Formula, Space group, System, Functional, Remark, Si-29 contact hyperfine constant [MHz], Anisotropic HF interaction constant b for ²⁹Si (defined by A∥ = a + 2b) [MHz]
beta-Si3N4, -, "Hf–Si complex (Hf_Si–Si_N), charge -2, spin 1/2, on the N site with 3 Si at a mean 1.74 Å, about C1 symmetry, nucleus: Si with 4 N at 1.70 to 1.75 Å, 5.11 Å from the atom with the most spin", HSE06, the isotropic part lacks core polarization, -6.14, -1.02
4H-SiC, -, "C–Mg complex (C_Si–Mg_Si), 4H polytype, charge 0, spin 1, on the hexagonal site of Si and the quasi-cubic site of Si, about C1 symmetry, nucleus: Si with 4 C at 1.86 to 1.89 Å, 1.86 Å from the atom with the most spin", HSE06, the ground state is unsure; the isotropic part lacks core polarization, 16.3, 0.38
quartz (SiO2), "P3221, no. 154", "Hf–Hf complex (Hf_Si–Hf_Si), charge +1, spin 1/2, about C1 symmetry, nucleus: Si with 4 O at 1.61 Å, 4.22 Å from the atom with the most spin", HSE06, the isotropic part lacks core polarization, -0.67, -0.25
Si-I, -, "S–S complex (S_Si–S_Si), charge +1, spin 1/2, about D3d symmetry, nucleus: Si with 4 Si at 2.35 to 2.37 Å, 2.36 Å from the atom with the most spin, mean of 12 alike", PBEsol on HSE06 geometries, probably depends on the cell's size; sensitive to the k-mesh; the isotropic part lacks core polarization, 2.49, -0.27
zincblende SiGe, -, "substitutional Cd impurity at the Si site, an ordered alloy, charge 0, spin 1, about C3v symmetry, nucleus: Si with 4 Ge at 2.36 to 2.41 Å, 2.36 Å from the atom with the most spin, mean of 3 alike", PBEsol on HSE06 geometries, the ground state is unsure; probably depends on the cell's size; the isotropic part lacks core polarization, 1.77, -0.61